First-principles data

According to HSE06, a neutral Sc monovacancy in Ga1 Ni2 Sc1 (Fm-3m, #225) (32-atom supercell, referenced to the pure elements) (remark: doubtful: it includes the strain energy of another functional's geometry) has a formation energy of 3.4 eV.
At the PET-OMat-S (machine-learned potential) level, a neutral Si monovacancy in Fe3 Si1 (P4/mmm, #123) (Fe-rich limit, 32-atom supercell) shows a formation energy of 2.1 eV.
At the r2SCAN level, a neutral Sr monovacancy in Mg5 Sr1 (P4/mmm, #123) (Mg-rich limit, 54-atom supercell) shows a formation energy of 1.3 eV.
At the r²SCAN+D4 level, a neutral Te antisite on the Zn site (next to 4 S) in Cd3 S4 Te1 Zn2 (Imm2, #44) (30-atom supercell, referenced to the pure elements) shows a formation energy of 3.4 eV.
According to r²SCAN+rVV10, a neutral Ni antisite on the Fe site (site 2 of 3) in Fe7 Ni1 (I4/mmm, #139) (Fe-rich limit, 32-atom supercell) has a formation energy of 0.4 eV.
According to HSE06, a neutral Bi-on-Se antisite in Bi3Se3O (P63/m) (28-atom cell, from the pure elements) (remark: doubtful: it includes the strain energy of another functional's geometry) has a formation energy of 0.9 eV.
According to HSE06, a neutral Sn monovacancy (site 2 of 5) in ordered Sn0.3125Ge0.5625Si0.125 (Cm, #8) (48-atom supercell, referenced to the pure elements) (remark: doubtful: it includes the strain energy of another functional's geometry) has a formation energy of 0.4 eV.
At the r²SCAN+rVV10 level, a neutral Au antisite on the Cu site in Au1 Cu1 (Pmma, #51) (Cu-rich limit, 32-atom supercell) (remark: doubtful: it includes the strain energy of another functional's geometry) shows a formation energy of 0.4 eV.
At the PBEsol level, a neutral La monovacancy in Ga1 La3 Mn1 S7 (P63, #173) (24-atom supercell, referenced to the pure elements) (remark: not the ground state; doubtful) shows a formation energy of 6.4 eV.
According to r2SCAN, a neutral vanadium monovacancy in Fe1 Ga1 Se8 V3 (R3m, #160) (26-atom supercell, referenced to the pure elements) (remark: doubtful: the cells may differ in a second way, such as a distortion that only some of them made, so their differences needn't come from the stated change) has a formation energy of 3.1 eV.
According to HSE06, a neutral Au vacancy in Co2AuSe4 (I41/amd) (28-atom cell, from the pure elements) (remark: doubtful: it includes the strain energy of another functional's geometry) has a formation energy of 0.8 eV.
According to HSE06, a neutral Sc-on-Rh antisite in MgScRhPt (F-43m) (32-atom cell, from the pure elements) (remark: doubtful: it includes the strain energy of another functional's geometry) has a formation energy of 2.0 eV.
According to PBEsol, a neutral Ta vacancy in Ta2WSi2 (P4/mbm) (30-atom cell, from the pure elements) has a formation energy of 1.8 eV.
At the MACE-MPA-0 (machine-learned potential) level, the neutral vanadium self-interstitial in Br6 Mn1 Tl1 V1 (P312, #149) (27-atom supercell, referenced to the pure elements) shows a formation energy of 1.2 eV.
At the PET-MAD-S 1.6 (machine-learned potential) level, a neutral W antisite on the Nb site (site 2 of 5) in Nb14 W1 Zn1 (P4/mmm, #123) (32-atom supercell, referenced to the pure elements) shows a formation energy of 0.1 eV.
According to mBEEF, a neutral C-on-Si antisite (site 5 of 7) in Sn2Si7C (R3m) (40-atom cell, from the pure elements) (remark: doubtful: it includes the strain energy of another functional's geometry) has a formation energy of 2.1 eV.